Calculated properties

We ran HSE12s on HfO2 (space group Pmn21) and found that its computed band gap is 5.7 eV. In experiments on HfO2 (phase not stated), the band gap is 6.0 eV (gate dielectric).
When the Sc3RhGa2(110) surface (space group P4/mmm) (7.0 Å thick film) is calculated with HSE06 hybrid DFT, the electron work function is 3.9 eV.
When Rb4MnBr6 (space group R-3c) is calculated with HSE06 hybrid DFT, the computed largest gap near EF is 4.419 eV, the computed highest occupied to lowest unoccupied eigenvalue gap is 4.419 eV and the maximum local spin moment is 4.693 Bohr magnetons.
We ran MN15-L on Zr4CoP (space group P4/mcc) and found that its N(E) within ~0.4 eV of EF is 0.948 states/eV per atom.
When Ga substituting for Hg (5-fold site) in HgTeO3 (space group P-1) (1 in 8) is calculated with GGA-PBEsol (remark: doubtful: two programs disagree under PBEsol), the substitution energy is -1.9 eV.
We ran GGA-PBEsol on the TiPt2Zn2(001) surface (space group C2/m) (13.3 Å thick film) and found that its surface energy per unit area is 1.5 J m⁻².
We ran r2SCAN+rVV10 on the (100) surface of NiAgIn2 (space group Imm2) (8.8 Å film) and found that its N(E) within ~0.2 eV of EF is 0.420 states/eV per atom.
When As substituting for Si in Co2AlSi2 (space group P-3m1) (1 in 18) is calculated with BEEF-vdW, the N(E) within ~0.4 eV of EF is 0.337 states/eV per atom.
When rock-salt InN (space group Fm-3m) is calculated with HSE06 hybrid DFT, the bulk modulus is 193 GPa. Experimentally, it has a bulk modulus of 163 GPa (rock-salt, high-pressure phase, zero-pressure value, energy-dispersive XRD).
When Zr2TaGe2 (space group P4/mbm) is calculated with r2SCAN meta-GGA, the N(E) within ~0.4 eV of EF is 0.443 states/eV per atom, the G_VRH is 100.3 GPa, the aggregate Young's modulus Y (VRH) is 247.9 GPa, the C11 is 298.9 GPa, the C12 is 95.15 GPa and the C13 is 98.27 GPa.
When substitutional Gd on the Ag site in Ag2ZnSnS4 (space group I-42m) (1 out of 8) is calculated with GGA-PBEsol, the lattice parameter a is 5.553 Å, the c-axis lattice parameter is 11.93 Å, the mean distance between the dopant and its 4 nearest neighbours is 2.639 Å and the change in average atomic volume is 3.277 %.
When the Ir7Rh3(010) surface (space group C2/m) (3.8 Å thick film) is calculated with GGA-PBEsol, the surface energy per unit area is 3.2 J m⁻².